cubic CoSi2 [Fm-3m, #225], Co excess of 0.2 at.%
functional: PBEsol + transition-state theory with r2SCAN vibrations
remark: the same calculation in r2SCAN missed its lab check on diffusion in compounds; a lower path may exist
local Arrhenius slope at 300 °C, as an activation energy, of the net-transport (not tracer) diffusivity of Co: 2.56 eV